First-principles data

Q: What does PBEsol give for BaN<sub>2</sub>Zr (space group R-3m, No. 166) ((10-10) biaxial strain, ε = -1.6%) (remark: doubtful: the average over energy may be far from the value at the Fermi level itself, and can even change the other way)?
A: The N(E) within ~0.2 eV of E<sub>F</sub> is 0.182 states/eV per atom.